Calculated properties

When a Ru-on-Dy substitution in C-type Dy2O3 (Wyckoff 8a site, 6-fold coordinated by O, mean neighbour distance 2.28 Å) is calculated with hybrid DFT (HSE06), the shortest Ru–O bond length, q = +2 is 1.97 Å, the distance of the Ru atom from the lattice site, charge +2 is 0.00 Å, the shortest Ru–O bond length, q = +1 is 2.04 Å, the distance of the Ru atom from the lattice site, charge +1 is 0.00 Å, the shortest Ru–O bond length, q = 0 is 2.10 Å and the distance of the Ru atom from the lattice site, charge 0 is 0.00 Å.